r2SCAN gives a Ga atom (bonded to 5 O; to 6 O without the defect; 1.98 Å from the defect) at an O vacancy (charge +2; the missing O was bonded to 3 Ga; nearest metals Ga at 2.0 Å, Ga at 2.1 Å, Ga at 2.7 Å, Ga at 2.9 Å and Ga at 3.3 Å) in Ga-Zn-O in the amorphous phase (Ga:Zn at. ratio 5:1) (remark: such values missed their lab check; a learned potential made the glass; includes a lasting rearrangement of the glass) a quadrupole coupling C_Q of ⁷¹Ga of -17.4 MHz and a field-gradient asymmetry η of 0.71.

r2SCAN predicts that a Ga atom (bonded to 4 O; 3.17 Å from the defect) at an O vacancy holding one H (charge +1; as H on metal; the missing O was bonded to 2 Ga and 1 Zn; nearest metals Ga at 1.7 Å, Zn at 3.0 Å, Ga at 3.0 Å, Ga at 3.2 Å and Ga at 3.5 Å) in amorphous Ga-Zn oxide (Ga:Zn = 2:1) (remark: such values missed their lab check; a learned potential made the glass; includes a lasting rearrangement of the glass) has a quadrupole coupling C_Q of ⁷¹Ga of 19.4 MHz and a field-gradient asymmetry η of 0.79.

LAK on r2SCAN geometries predicts that a Ga atom (bonded to 5 O; 2.81 Å from the defect) at an O vacancy holding one H (charge -1; as H on metal; the missing O was bonded to 4 Ga; nearest metals Ga at 1.4 Å, Ga at 1.8 Å, Ga at 2.3 Å, Ga at 2.5 Å and Ga at 3.3 Å) in In-Ga-O in the amorphous phase (In:Ga at. ratio 1:5) (remark: such values missed their lab check; a learned potential made the glass; it may ionize in a larger cell; metals trap two of the electrons, and in HSE06 such forms are almost never as stable as charge +1; the sign means little, as η is near 1) has a quadrupole coupling C_Q of ⁷¹Ga of -28.1 MHz.